First-principles data

When Cs2AuGaCl6 (Pmn21) (at 4 GPa) is calculated with HSE06@PBE, the calculated minimum direct energy gap is 2.209 eV. When Lu2Ge2O5 (P-3m1) (at 4.5 GPa) is calculated with PBEsol, the mean atomic volume is 13.2 Å³/atom. We ran PBE on VPtSi (F-43m) (fixed VNiSi cell) and found that its mean nearest-neighbour distance is 2.377 Å and its mean bond length between the Pt site and its 8 nearest neighbours is 2.377 Å. When KNbO3 (P4mm) (+0.8% uniaxial strain along [100]) is calculated with LDA, the calculated minimum direct energy gap is 2.358 eV. When Mg6ZnO7 (R-3m) (-0.75% biaxial strain in the (10-10) plane) is calculated with PBEsol, the unit-cell edge length a is 2.988 Å, the c is 50.72 Å, the density is 4.129 g/cm3, the mean nearest-neighbour distance is 2.093 Å, the minimum distance from Mg to its nearest neighbors is 2.080 Å and the maximum distance from Mg to its first-shell neighbors is 2.112 Å. When In3BP4 (Pm) is calculated with PBE, the mean atomic volume is 22.2 Å³/atom. We ran WC on BaSrLaRuO6 (R3) and found that its largest local magnetic moment (spin contribution) is 1.982 Bohr magnetons. We ran PBE on NbNiSi4 (F222) (at 8 GPa) and found that its DOS near E_F (about ±0.2 eV) is 0.675 states/eV per atom.